Task: estimate the DFT-r2SCAN result for HgNaSbTe₄ (I4̄) (remark: doubtful).
Answer: average high-frequency dielectric constant 7.420 and static refractive index n(0) averaged over directions 2.724

Task: estimate the AK13 result for Rb₂Ca₂SbBi (P4mm).
Answer: average high-frequency dielectric constant 4.983 and static refractive index n(0) averaged over directions 2.232

Task: estimate the DFT-r2SCAN result for SnTi₂Sr₃O₉ (P3̄m1) (-3.6% strain applied along the [112̄0] axis).
Answer: average high-frequency dielectric constant 4.819 and static refractive index n(0) averaged over directions 2.195

Task: estimate the DFT (LDA) result for KAgF2 (R-3m).
Answer: average high-frequency dielectric constant 2.644, static refractive index n(0) averaged over directions 1.626 and Δn (n_e − n_o) -0.077

Task: estimate the DFT-r2SCAN result for CsPbBr3 (I4/mcm).
Answer: average high-frequency dielectric constant 4.032 and static refractive index n(0) averaged over directions 2.008

Q: What does DFT-PBEsol give for V₂CuLiMg₂O₈ (Amm2)?
A: The average high-frequency dielectric constant is 4.757 and the static refractive index n(0) averaged over directions is 2.181.

Q: What does DFT-r2SCAN give for Hg₃Te₂F₂ (I2₁3)?
A: The average high-frequency dielectric constant is 7.231, the static refractive index n(0) averaged over directions is 2.689 and the Δn (n_e − n_o) is 0.000.

Task: estimate the DFT-PBEsol result for ScLiC (F4̄3m) (remark: doubtful).
Answer: average high-frequency dielectric constant 11.52 and static refractive index n(0) averaged over directions 3.394

Q: What does DFT-PBEsol give for Sn₂CaBaTe₄ (P2/m) (remark: doubtful)?
A: The average high-frequency dielectric constant is 12.35 and the static refractive index n(0) averaged over directions is 3.514.

Task: estimate the DFT-PBEsol result for AuCsTe₂Se (C2/c) (remark: doubtful).
Answer: average high-frequency dielectric constant 13.46 and static refractive index n(0) averaged over directions 3.669

Task: estimate the DFT (LDA) result for TaNO (I4₁md).
Answer: average high-frequency dielectric constant 7.677, static refractive index n(0) averaged over directions 2.771 and Δn (n_e − n_o) -0.131

Q: What does DFT-PBEsol give for CsNaOsO4 (I-4) (remark: doubtful)?
A: The average high-frequency dielectric constant is 2.628 and the static refractive index n(0) averaged over directions is 1.621.

Task: estimate the AM05 result for TlKO₂ (P6₃/mmc) (remark: doubtful).
Answer: average high-frequency dielectric constant 4.870 and static refractive index n(0) averaged over directions 2.207

Q: What does r2SCAN+D4 give for Cd₂ZnSe₃ (Cc) (remark: doubtful)?
A: The average high-frequency dielectric constant is 6.553 and the static refractive index n(0) averaged over directions is 2.560.

Task: estimate the DFT-r2SCAN result for Zn₄MgTe₄Se (I4̄).
Answer: average high-frequency dielectric constant 6.970 and static refractive index n(0) averaged over directions 2.640

Q: What does r2SCAN+D3(BJ)-ATM give for HgCdC₄N₄Se₃S (P1)?
A: The average high-frequency dielectric constant is 3.520 and the static refractive index n(0) averaged over directions is 1.876.

Q: What does DFT-PBEsol give for Ga4P3As (P3m1) (remark: doubtful)?
A: The average high-frequency dielectric constant is 10.94 and the static refractive index n(0) averaged over directions is 3.308.

Task: estimate the DFT-PBEsol result for chalcopyrite ZnSiSb₂ (remark: doubtful).
Answer: average high-frequency dielectric constant 17.27 and static refractive index n(0) averaged over directions 4.156

Q: What does DFT-PBEsol give for Al₂In₅P₇ (R3m) (remark: doubtful)?
A: The average high-frequency dielectric constant is 10.20, the κ_l,avg (300 K) is 26.22 W/mK, the κ_L (⊥ c, 300 K) is 28.98 W/mK, the c-axis lattice thermal conductivity at 300 K is 20.70 W/mK, the isotropic average of the lattice thermal conductivity tensor at 300 K in the absence of isotopic disorder is 26.31 W/mK and the static refractive index n(0) averaged over directions is 3.194.

Q: What does HLE16 give for Ba₃P₂Se₈ (R3̄m) (remark: doubtful)?
A: The average high-frequency dielectric constant is 5.518 and the static refractive index n(0) averaged over directions is 2.349.

Task: estimate the DFT-PBEsol result for PbLiTeF (P4/nmm) (pressurized to 6 GPa) (remark: doubtful).
Answer: average high-frequency dielectric constant 8.637 and static refractive index n(0) averaged over directions 2.939

Task: estimate the DFT-PBEsol result for Zn₃CdMg₂Te₆ (P3m1) ((0001)-plane biaxial strain: +0.8%) (remark: doubtful).
Answer: average high-frequency dielectric constant 7.795 and static refractive index n(0) averaged over directions 2.792

Q: What does DFT-PBEsol give for Ga₃Ir₃TiHf₂Mg₃ (Imm2) ((001)-plane biaxial strain: +3.6%) (remark: doubtful)?
A: The average high-frequency dielectric constant is 21.04 and the static refractive index n(0) averaged over directions is 4.587.

Q: What does DFT-r2SCAN give for CdCsAs (C2/m) (fixed CsZnAs cell) (remark: doubtful)?
A: The average high-frequency dielectric constant is 7.359 and the static refractive index n(0) averaged over directions is 2.713.

Task: estimate the PBEsol+D3(BJ) result for Ruddlesden-Popper dibarium stannate.
Answer: average high-frequency dielectric constant 4.378, static refractive index n(0) averaged over directions 2.092 and Δn (n_e − n_o) 0.026

Task: estimate the SOGGA result for NaCs₃S (Pm3̄m) (remark: doubtful).
Answer: average high-frequency dielectric constant 8.444 and static refractive index n(0) averaged over directions 2.906

Task: estimate the DFT-PBEsol result for SnCaN₂ (I4̄2d) (remark: doubtful).
Answer: average high-frequency dielectric constant 6.424 and static refractive index n(0) averaged over directions 2.535

Q: What does DFT-PBEsol give for AlGaP₂ (C2/m) (remark: doubtful)?
A: The average high-frequency dielectric constant is 12.05 and the static refractive index n(0) averaged over directions is 3.471.

Q: What does DFT-PBEsol give for Zn₃PbO₄ (P4̄m2) (remark: doubtful)?
A: The average high-frequency dielectric constant is 6.707 and the static refractive index n(0) averaged over directions is 2.590.

Task: estimate the r2SCAN+D3(BJ)-ATM result for TaBaNO₂ (P4mm).
Answer: average high-frequency dielectric constant 5.489 and static refractive index n(0) averaged over directions 2.343

Q: What does DFT-PBEsol give for Si₃GeS₄Se₄ (P1)?
A: The average high-frequency dielectric constant is 6.415 and the static refractive index n(0) averaged over directions is 2.533.

Task: estimate the DFT-r2SCAN result for GaAlIn₂Te₄ (P1) (remark: doubtful).
Answer: average high-frequency dielectric constant 11.66 and static refractive index n(0) averaged over directions 3.415